Formula, Case, Functional, Remark, Result
one N atom replacing one O atom in amorphous In-Ga-Zn oxide (In:Ga:Zn atomic ratio 4:1:1), "oxygen position formerly bound to one gallium (1.82 Å) and two indium atoms (2.11, 2.17 Å)", HSE06, "a learned potential made the glass; not checked against measurements, and a related check on crystals missed; a single hole may be bound too weakly; one site in one model", defect correlation energy U_eff 0.47 eV
O vacancy near the interface in HfO2/SiO2/Si(001), "within the amorphous SiO2 layer adjoining the upper (001) silicon surface, at a distance of 2.2 Å from interface 1, 2 Si in the site's first shell", r2SCAN, one site in one model; not converged with the cell's size; the same calculation in HSE06 missed its lab check, "disproportionation energy U_eff for 2 D^q → D^(q+1) + D^(q−1), q = +1 0.11 eV"
H interstitial at the interface of coherently strained Si0.75Ge0.25 on Si(001), "8.3 Å deep in Si0.75Ge0.25 from interface 1, bonded to 2 Si in the +1 charge state and to 1 Si in the -1 state", HISS, one site in one model; the same calculation in HSE06 missed its lab check, "disproportionation energy U_eff for 2 D^q → D^(q+1) + D^(q−1), q = 0 -0.48 eV"
O interstitial defect in amorphous In2O3, "site that at defect charge 0 hosts a peroxo group, with two O–In bonds of 2.13 and 2.21 Å from one O and two of 2.18 and 2.28 Å from the other", HSE06 (relaxed in HSE06), "a learned potential made the glass; not checked against measurements, and a related check on crystals missed; one site in one model", defect correlation energy U_eff -0.91 eV
"In DB (neighbors: 2 P, 1 O) near the Al2O3/InP(001) interface (In-terminated InP)", "0.4 Å below interface 1 on the InP side, top Al2O3/cation-terminated InP(001) interface", r2SCAN, one site in one model; includes a wider rearrangement of the stack; the same calculation in HSE06 failed its lab check on Si and SiC, "disproportionation energy U_eff for 2 D^q → D^(q+1) + D^(q−1), q = 0 0.18 eV"
N_O in amorphous In-Ga oxide (In:Ga = 1:5), at an O site with original bond lengths of 1.87 and 1.94 Å (Ga–O) and 2.16 Å (In–O), DD-PBE0, "a learned potential made the glass; not checked against measurements, and a related check on crystals missed; a single hole may be bound too weakly; one site in one model; includes a lasting rearrangement of the glass", defect correlation energy U_eff -0.39 eV
N_O defect in amorphous InGaZnO4 with a low mass density of 4.75 g cm⁻³, "at an O site with original bond lengths of 1.95, 2.00 and 2.05 Å (Zn–O) and 2.06 Å (In–O)", HSE06 (relaxed in HSE06), "a learned potential made the glass; not checked against measurements, and a related check on crystals missed; one site in one model", defect correlation energy U_eff -0.16 eV
O vacancy near the SiO2/4H-SiC interface on the polar basal-plane faces, "depth 2.5 Å in a-SiO2 from interface 2 with the C face (000-1) of 4H-SiC, site with 2 Si neighbours", TASK, one site in one model; the same calculation in HSE06 missed its lab check, "disproportionation energy U_eff for 2 D^q → D^(q+1) + D^(q−1), q = +1 -1.00 eV; disproportionation energy U_eff for 2 D^q → D^(q+1) + D^(q−1), q = 0 4.10 eV; disproportionation energy U_eff for 2 D^q → D^(q+1) + D^(q−1), q = -1 0.23 eV"
interstitial O in amorphous In-Ga-Zn oxide (In:Ga:Zn = 1:3:6), "at a site where it rests at charge 0 as a peroxide ion, with O bonded to Ga at 1.95 Å, Zn at 2.00 Å, Zn at 2.23 Å, and O bonded to In at 2.31 Å, In at 2.36 Å", HISS, "a learned potential made the glass; not checked against measurements, and a related check on crystals missed; a single hole may be bound too weakly; one site in one model; includes a lasting rearrangement of the glass", defect correlation energy U_eff -1.13 eV
molecular O2 interstitial defect in amorphous InZnO (In/Zn = 1/2), "at a void-edge site hosting molecular O2 (S = 1) at q = 0, neither O coordinated to a metal", DD-PBE0, "a learned potential made the glass; not checked against measurements, and a related check on crystals missed; one site in one model", defect correlation energy U_eff -0.18 eV
nitrogen vacancy near the interface of (1-100)-oriented GaN with SiO2, "1.8 Å into the GaN from interface 2, site bonded to 4 Ga", HISS, one site in one model; not converged with the cell's size; the same calculation in HSE06 missed its lab check, "disproportionation energy U_eff for 2 D^q → D^(q+1) + D^(q−1), q = -1 1.74 eV; disproportionation energy U_eff for 2 D^q → D^(q+1) + D^(q−1), q = -2 -0.27 eV"
N_O in amorphous In-Zn oxide (In:Zn = 1:5), "site: O, original bond lengths: O–Zn 2.08 and 2.08 Å, O–In 2.20 and 2.31 Å", r2SCAN, "a learned potential made the glass; not checked against measurements, and a related check on crystals missed; a single hole may be bound too weakly; one site in one model", defect correlation energy U_eff 0.15 eV
near-interface O vacancy in a-Al2O3/β-Ga2O3(-201), "3.4 Å deep in the a-Al2O3 layer measured from interface 2, bonded to 3 Al", TASK, one site in one model; a nearby site is lower; a lower state of another sort isn't counted; a lower structure may be missing; the same calculation in HSE06 missed its lab check, "disproportionation energy U_eff for 2 D^q → D^(q+1) + D^(q−1), q = +1 -1.10 eV"
O interstitial near the amorphous Al2O3/amorphous InGaZnO4 interface, "interface 2, depth 5.0 Å into a-Al2O3, CN(Al) = 2 and CN(O) = 1 for charge 0, CN(Al) = 3 for charge -2", TASK, one site in one model; not converged with the cell's size; the same calculation in HSE06 missed its lab check, "disproportionation energy U_eff for 2 D^q → D^(q+1) + D^(q−1), q = -1 -0.01 eV"
an O vacancy near the interface of amorphous ZrO2 on amorphous Al2O3, "5.6 Å into the amorphous ZrO2 from interface 2, at a site bonded to 3 Zr", r2SCAN, one site in one model; a nearby site is lower; a lower state of another sort isn't counted; the defect moves or rebonds away from this site; includes a wider rearrangement of the stack; not converged with the cell's size; a lower structure may be missing; the same calculation in HSE06 missed its lab check, "disproportionation energy U_eff for 2 D^q → D^(q+1) + D^(q−1), q = +1 0.76 eV"
V_O defect in the interface region of a-HfO2 on a-InGaZnO4, "a-InGaZnO4 side, 6.5 Å from interface 2, local coordination 1 Ga + 1 In + 1 Zn", TASK, one site in one model; a nearby site is lower; a lower state of another sort isn't counted; a lower structure may be missing; the same calculation in HSE06 missed its lab check, "disproportionation energy U_eff for 2 D^q → D^(q+1) + D^(q−1), q = +1 -0.81 eV"
H interstitial near the amorphous Al2O3/amorphous InGa3Zn2O8 interface, "d = 3.0 Å from interface 2 into a-InGa3Zn2O8, bonding: 1 O (q = +1), 1 Ga + 1 In (q = -1)", r2SCAN, one site in one model; not converged with the cell's size; its depth differs with its charge; the same calculation in HSE06 missed its lab check, "disproportionation energy U_eff for 2 D^q → D^(q+1) + D^(q−1), q = 0 -5.23 eV"
V_O defect in the interface region of a-HfO2 on a-In3GaZn2O8, "distance to interface 2 = 0.7 Å, in a-In3GaZn2O8, nearest neighbors 1 × Hf, 3 × In", TASK, one site in one model; not converged with the cell's size; a lower structure may be missing; the same calculation in HSE06 missed its lab check, "disproportionation energy U_eff for 2 D^q → D^(q+1) + D^(q−1), q = +1 -0.89 eV"
O2 molecule at an interstitial site in amorphous InGaZnO with an In:Ga:Zn ratio of 5:1:6, "site: beside a void, species at charge 0: triplet O2, metal bonds: Zn at 2.27 Å for one O, none for the other O", r2SCAN, "a learned potential made the glass; not checked against measurements, and a related check on crystals missed; one site in one model", defect correlation energy U_eff 0.30 eV
N vacancy near the SiO2/Si3N4 interface, "6.2 Å deep in the a-Si3N4 layer measured from interface 2, bonded to 3 Si", TASK, one site in one model; a nearby site is lower; a lower state of another sort isn't counted; includes a wider rearrangement of the stack; not converged with the cell's size; the same calculation in HSE06 missed its lab check, "disproportionation energy U_eff for 2 D^q → D^(q+1) + D^(q−1), q = +2 0.17 eV"
interstitial O in amorphous Ga2O3, "at a site where it rests at charge 0 as a peroxide ion, with O bonded to Ga at 1.88 Å, Ga at 2.15 Å, and O bonded to Ga at 1.98 Å, Ga at 2.08 Å", r2SCAN, "a learned potential made the glass; not checked against measurements, and a related check on crystals missed; a single hole may be bound too weakly; one site in one model", defect correlation energy U_eff -0.05 eV
a-In-Ga-Zn-O (In:Ga:Zn = 2:1:3) containing an O_i defect, "at a site where it rests at charge 0 as a peroxide ion, with O bonded to In at 2.16 Å, In at 2.25 Å, In at 2.29 Å, and O bonded to Zn at 2.07 Å, Zn at 2.10 Å", r2SCAN, "a learned potential made the glass; not checked against measurements, and a related check on crystals missed; a single hole may be bound too weakly; one site in one model; includes a lasting rearrangement of the glass; a lower form of another sort isn't counted", defect correlation energy U_eff -0.67 eV
self-trapped holes (a peroxide at charge +2) in amorphous Ga-Zn oxide (Ga:Zn = 1:5), "on atoms within a few Å of an O site at the top of the valence band, originally bonded to Zn at 1.93 Å, Zn at 2.01 Å, Zn at 2.04 Å, Zn at 2.08 Å", HSE06 (relaxed in HSE06), "a learned potential made the glass; not checked against measurements, and a related check on crystals missed; one site in one model", defect correlation energy U_eff -0.58 eV
H interstitial near the amorphous HfO2/amorphous SiO2 interface, "amorphous HfO2 layer, 5.5 Å away from interface 2, bonded to 1 oxygen when the charge is +2 and to 3 hafnium when it is -1", TASK, "one site in one model; the H stays a proton, with its electrons on the stack's own atoms; a charge may be bound only by the small cell; the same calculation in HSE06 missed its lab check", "disproportionation energy U_eff for 2 D^q → D^(q+1) + D^(q−1), q = +1 6.15 eV"
near-interface V_Si in a SiO2/Si0.75Ge0.25(110) stack (Si0.75Ge0.25 strained to Si), "d_int = 4.5 Å in Si0.75Ge0.25 (interface #2), 1NN shell: 1 Ge, 3 Si", r2SCAN, one site in one model; a nearby site is lower; a lower state of another sort isn't counted; a broken-symmetry spin state; the same calculation in HSE06 missed its lab check, "disproportionation energy U_eff for 2 D^q → D^(q+1) + D^(q−1), q = +1 0.30 eV; disproportionation energy U_eff for 2 D^q → D^(q+1) + D^(q−1), q = -1 0.36 eV"
molecular O2 interstitial defect in amorphous InGaO (In/Ga = 2/1), "at a site beside a void where it rests at charge 0 as a triplet O2 molecule, with O bonded to In at 2.60 Å, and O bonded to In at 2.54 Å", r2SCAN, "a learned potential made the glass; not checked against measurements, and a related check on crystals missed; one site in one model; includes a lasting rearrangement of the glass", defect correlation energy U_eff -0.54 eV
V_O defect in the interface region of a-Al2O3 on a-SiO2, "1.7 Å deep in the a-SiO2 layer measured from interface 1, bonded to 2 Si", r2SCAN, one site in one model; not converged with the cell's size; the same calculation in HSE06 missed its lab check, "disproportionation energy U_eff for 2 D^q → D^(q+1) + D^(q−1), q = +1 -0.59 eV"
"V_O near the a-SiO2/a-InGaZnO4 interface, model 2", "distance to interface 2 = 1.8 Å, in a-SiO2, nearest neighbors 1 × In, 1 × Si", HISS, one site in one model; not converged with the cell's size; the same calculation in HSE06 missed its lab check, "disproportionation energy U_eff for 2 D^q → D^(q+1) + D^(q−1), q = +1 -1.06 eV"
self-localized holes in the peroxide configuration (q = +2) in an amorphous In-Ga-O network with 1 In to every 1 Ga, "on atoms within a few Å of an O site at the top of the valence band, originally bonded to In at 2.00 Å, In at 2.04 Å", DD-PBE0, "a learned potential made the glass; not checked against measurements, and a related check on crystals missed; a single hole may be bound too weakly; one site in one model; includes a lasting rearrangement of the glass", defect correlation energy U_eff -0.50 eV
O2 molecule at an interstitial site in amorphous InGaZnO with an In:Ga:Zn ratio of 2:1:1, "site: beside a void, species at charge 0: triplet O2, metal bonds: In at 2.43 Å for one O, none for the other O", HISS, "a learned potential made the glass; not checked against measurements, and a related check on crystals missed; one site in one model", defect correlation energy U_eff 0.74 eV
one N atom replacing one O atom in amorphous In-Ga-Zn oxide (In:Ga:Zn atomic ratio 2:2:1), at an O site with original bond lengths of 1.83 and 1.87 Å (Ga–O) and 2.19 Å (In–O), HISS, "a learned potential made the glass; not checked against measurements, and a related check on crystals missed; a single hole may be bound too weakly; one site in one model", defect correlation energy U_eff 0.57 eV
one N atom replacing one O atom in amorphous In-Ga-Zn oxide (In:Ga:Zn atomic ratio 1:3:2), at an O site with original bond lengths of 1.82 and 1.83 Å (Ga–O) and 1.99 Å (Zn–O), DD-PBE0, "a learned potential made the glass; not checked against measurements, and a related check on crystals missed; a single hole may be bound too weakly; one site in one model", defect correlation energy U_eff 0.13 eV